Calculated properties

Compound & Space group & Case & Method & Remark & Result & measured \\
\hline
BaSeO3 (barium selenite) & No. 11 & - & MACE-MPA-0+D3(BJ) (machine-learned potential) & - & enthalpy of formation -2.13 eV per atom & formation enthalpy -1040.6 kJ/mol (single crystal, 298 K) \\
PtCu3 & No. 12 & - & PBEsol & - & density of states N(E) averaged over approximately EF ± 0.2 eV 0.365 states/eV per atom; avg. Fermi velocity vF 6.705 10⁵ m/s & - \\
H4CoO2Cl2 & C2/m & Te substituting for Cl, 12.5% Te & HSE06 & - & calculated highest occupied to lowest unoccupied eigenvalue gap 1.310 eV; M_tot per cell 11 μB; maximum spin magnetic moment on a single atom 2.703 μB & - \\
SnSSe & Cm & sheet, 2 layers & r²SCAN+D3(BJ) & - & cleavage energy Ecl 0.29 J/m^2 & - \\
ScInAl2O6 & No. 8 & - & r2SCAN & doubtful: it includes the strain energy of another functional's geometry & enthalpy of formation -2.93 eV per atom & - \\
WMo3 & No. 71 & - & LDA & - & calculated band gap Eg 0.00 eV & - \\
WMo2ReS8 & No. 25 & neutral native W interstitial, supercell of 24 atoms & LDA & doubtful: the cells may differ in a second way, such as a distortion that only some of them made, so their differences needn't come from the stated change & density of states N(E) averaged over approximately EF ± 0.4 eV 0.240 states/eV per atom & - \\
In4Te3S3 & P1 & - & optB86b-vdW & doubtful: it includes the strain energy of another functional's geometry & excess enthalpy over a mechanical mixture of Imm2 In2S3 and Imm2 In2Te3 20.91 meV/atom & - \\